DFT results

compound & symmetry & case & theory & p-projected spin magnetization within the atom's PAW sphere [electrons] \\
\hline
monoclinic hafnium oxide & - & carbon on the oxygen site (CO), charge +3, spin 1/2, on the O site with 3 Hf at a mean 2.08 Å, about C1 symmetry, nucleus: O with 4 Hf at 2.07 to 2.30 Å, 4.16 Å from the atom with the most spin & HSE06 & 0.009 \\
α-quartz silica & P3221 & nitrogen on the oxygen site (NO), charge 0, spin 1/2, about C1 symmetry, nucleus: O with 2 Si at 1.61 Å, 2.69 Å from the atom with the most spin, the higher in isotropic coupling's size of 2 such & HSE06 & 0.028 \\